crystal & symmetry & theory & result \\
\hline
RbLiMoCl$_6$ & #5 & r2SCAN+U+rVV10 & Rb-site V$_{zz}$ -3.30 ×10²¹ V/m²; η of the EFG at Rb 0.11; unsigned quadrupole coupling constant (QCC) of Rb 10.7 MHz; highest pure quadrupole resonance frequency of rubidium 5.34 MHz; Li-site V$_{zz}$ 0.034 ×10²¹ V/m²; η of the EFG at Li 0.43 \\
Zr$_4$RhZn & #97 & r2SCAN & Zr 4d PDOS at E$_F$ (states/eV/Zr atom) 1.04; Rh 4d PDOS at E$_F$ (states/eV/Rh atom) 0.29; Zn 3d PDOS at E$_F$ (states/eV/Zn atom) 0.022 \\